Computed values

bare cubic TaN(100), distorted, surface Ta atom (bonded to 5 N, and to O of the adsorbate; 0.6 Å below the adsorbate-free surface's top heavy atom; one of 2 alike) beside intact adsorbed acetic acid, coverage 0.65 per nm²
functional: r2SCAN on r2SCAN+rVV10 geometries
remark: the thin slab distorts; the surface is metastable, as it has a lower form; at best metastable, as a reacted form is lower
net Bader charge of the tantalum atom in the ground state: 1.82 e
Bader charge on Ta in the core-hole state, including the charge of the hole: 1.33 e
spread of initial-state Ta 4f7/2 binding-energy shifts over like sites (maximum minus minimum): 0.07 eV